{"formula": "MgPt₃Sn₅", "sg": "C2/c", "case": "119Sn Mössbauer spectroscopy", "xc": "r²SCAN", "mean isomer shift against CaSnO3 or SnO2 [mm/s]": 1.86}